crystal & system & method & remark & formation energy at the most stable site (charge +2) [eV] & formation energy at the most stable site (charge 0) [eV] \\
\hline
an O vacancy in amorphous InGaZnO4 (cooled at 3 K/ps) & 168-atom sample no. 4, Fermi level at the conduction band minimum, against ½O2 & HSE06 (relaxed in HSE06) & a learned potential made the glass; not checked against measurements & 1.82 & 2.75 \\